Crystal & Space group & System & Theory & Remark & Result \\
\hline
β-Si3N4(0001) with 6.0 NH2 and 6.0 NH per nm² & - & band of the scissor of NH2 bonded to Hf and Si (3 modes per cell) at the reacting site before the step N-HfCl3* + N2H4 → N-HfCl2(NHNH2)* + HCl (earlier: HfCl4 binds at N-H and loses Cl as HCl), 1.5 nm² cell & rev-vdW-DF2 & such values missed their lab check in r2SCAN+rVV10 & intensity-weighted band centre (harmonic) 1521 cm⁻¹ \\
a-InGaZnO4 (6.9 OH/nm²) & - & band of the Ga-O stretch of O bonded to Ga and Hf (mixed with the Hf-O stretch of O bonded to Ga and Hf; one mode per cell) at the reacting site after the step O-H* + HfCl4 → O-HfCl3* + HCl, supercell cross-section 1.2 nm² & r2SCAN+rVV10 & such values missed their lab check in r2SCAN+rVV10; one small patch, and a learned potential made the glass; the product may have lower forms & harmonic frequency ω 479 cm⁻¹; vibrational wavenumber in the harmonic approximation with hydrogen exchanged for deuterium 481 cm⁻¹ \\
a-MgSiO3 & - & one H2O molecule, at one cell's bottleneck, in a ring of 2 Mg, 5 Si and 7 O atoms, centred 1.65 Å from the nearest atom of the undisturbed glass, closest contact H to O 1.65 Å & transition-state theory on r2SCAN+rVV10 & not checked against measurements; a learned potential made the glass; for the intact gas, which may also react with the glass; a lower path may be missing; uncertain by an order of magnitude or more; a real film may be far more permeable & log_10 of the 200 °C dilute-gas permeability through that cell, expressed in mol s⁻¹ m⁻¹ Pa⁻¹ -22.7; log_10 of the 400 °C dilute-gas permeability through that cell, expressed in mol s⁻¹ m⁻¹ Pa⁻¹ -20.7; log_10 of the 900 °C dilute-gas permeability through that cell, expressed in mol s⁻¹ m⁻¹ Pa⁻¹ -18.7 \\
diamond cubic Si & Fd-3m, no. 227 & N at a substitutional site next to C at a substitutional site, total magnetization (μB): 1 for q = 0, 0 for q = -1 & HISS & from an extrapolated curve; such barriers missed their lab check, and real ones can be far lower & E_b,p (classical, CC diagram, q = -1 before capture) 0.98 eV \\
amorphous oxide with a metal composition of In:Ga:Zn = 1:4:1 & - & O atom (bonded to 2 Ga and 1 Zn at 1.82 to 1.98 Å) (the lower in coupling of 2 such), pristine structure from quench run 3 & r2SCAN with semicore states & such values missed their lab check; a learned potential made the glass & C_Q(¹⁷O) 5.40 MHz \\
heterostructure of monolayer PtS2 on polar monolayer CuBiP2S6 & - & √3×√3 supercell stacked on 1×1 with a 30° rotation, lattice mismatch taken up by the polar layer, whose dipole points away from the PtS2 on its side without Cu & HSE06 on r2SCAN+rVV10 geometries & not checked against measurements & valence band maximum relative to the vacuum above (at 0.47 of the way from Γ to M in the supercell's folded zone) -6.682 eV; layer-projected weight of the valence band maximum (VBM) on layer 1 from the bottom 78 %; layer-projected weight of the valence band maximum (VBM) on layer 2 from the bottom 22 %; conduction band minimum relative to the vacuum above (at 0.72 of the way from Γ to K in the supercell's folded zone) -4.367 eV; fraction of the CBM state localized on layer 1 from the bottom 4 %; fraction of the CBM state localized on layer 2 from the bottom 96 % \\
hexagonal GaN & - & Ca substituting for Ga next to Be substituting for Ga, lowest formation energy configuration for each q & HSE & the pair may not be bound; not checked against measurements & minimum eigenvalue of the elastic dipole tensor P(q = -2), electron chemical potential at the VBM (positive for a defect that expands the host) 5.1 eV; P_2 (principal elastic dipole components ordered P_1 ≤ P_2 ≤ P_3, positive = expansive), q = -2, E_F = E_VBM 5.6 eV; largest principal elastic dipole component, q = -2, Fermi level referenced to and set at the VBM (positive sign for lattice dilation) 6.9 eV \\
amorphous In-Ga-O with In:Ga = 1:1 & - & O atom (neighbours Ga at 1.86 Å (which has 4 O), Ga at 1.90 Å (5 O), In at 2.10 Å (6 O)), pristine structure from quench run 7 & r²SCAN & not checked against measurements; a learned potential made the glass & initial-state O 1s core-level binding energy shift relative to the O average in the defect-free film -0.37 eV \\
m-ZrO2(-111) fluorinated to 18.0 F per nm² & - & ligand transfer F* + SOCl2 → Cl* + SOFCl, which hands Cl to a top Zr atom (originally bonded to 5 F and 3 O), 1.33 nm^2 surface supercell & r2SCAN+rVV10 & this method missed its lab check on barriers; a lower path may exist; the barrier may be largely the molecule's release from another site; the products lie above the transition state; the saddle covers only part of the step; the saddle may be that of another motion; the starting site has a lower form; the surface is metastable, as it has a lower form & activation barrier relative to the adsorbed state 0.85 eV; apparent activation barrier relative to the separated reactants 0.13 eV \\
bare Ir(111) surface & - & surface Ir atom (bonded to 9 Ir, and to Al of the adsorbate; level with the adsorbate-free surface's top heavy atom; one of 2 alike) beside the adsorbed product of the step AlMe2(OiPr) → AlMe(OiPr)* + Me*, coverage = 0.98/nm2 & PBEsol ΔSCF on r2SCAN+rVV10 geometries & its lab check passed, but had no case like this; the product may have lower forms & E_B(Ir 4f7/2) (E_F = 0, calibrated to one experimental line) 60.27 eV; Ir 4f7/2 core-level shift with respect to the substrate line -0.54 eV \\
interstitially incorporated Rh in amorphous Si4O5N2 & - & q = -1, average of the lowest-energy sites of the cells & r²SCAN & a learned potential made the glass & Bader charge of Rh -0.43 e; net magnetic moment (spin) 0.0 Bohr magnetons \\
SiH3N(CH3)2* → N(CH3)2* + SiH3* on tetragonal MoSi2(112) (Si-terminated) with 1.8 C6H6/nm² preadsorbed & - & cell cross-section 1.65 nm^2 & rev-vdW-DF2 & this method missed its lab check on clean surfaces' barriers; the barrier may be too high, as the path starts above the reactants' lowest state; the surface itself rearranges; the clean surface's cell may differ in width & transition-state energy relative to that on the clean surface, both referenced to the gas phase 1.09 eV \\